Task: estimate the r²SCAN+rVV10 result for a (001) superlattice of perovskite BaTiO3 and BaSnO3 (3 and 1 cation planes in turn, stress-free, space group Amm2) (remark: not checked against measurements).
Answer: largest oxygen shift from the ideal position 0.10 angstrom